Calculated properties

compound & space group & case & theory & result \\
\hline
MoP & P-6m2 & Mn on Mo's site & optB86b-vdW on r2SCAN geometries & magnetic moment on the Mn atom 1.95 μB \\
Cu & Fm-3m & complex of two manganese atoms replacing two copper atoms, 108 sites, pair separation 3.55 Å, site-to-site distance 3.57 Å, 4 host atoms adjacent to both, ferromagnetic (parallel) spins & DFT (r2SCAN) & magnetic moment on the Mn atom 3.92 μB \\
Co & Fm-3m & complex of substitutional Mn_Co with off-centre F_Co, 2.94 Å pair in a 108-site cell, parent sites 2.48 Å apart, no host atom common to both first shells, F–Co coordination number 4 & DFT (r2SCAN) & magnetic moment on the Mn atom 3.57 μB; magnetic moment on the F atom 0.09 μB \\
V$_{2}$N & P-31m & vacancy-mediated migration of manganese, on the V sublattice, in a pair with one V vacancy & optB86b-vdW on r2SCAN geometries & magnetic moment of Mn at the transition state 0 μB \\
Rh & Fm-3m & Mn-O pair (Mn on Rh's site and interstitial O), 108-site supercell, 3.18 Å apart, sharing 2 host neighbours, O beside 4 Rh & DFT (r2SCAN) & magnetic moment on the Mn atom 3.77 μB; magnetic moment on the O atom 0.00 μB \\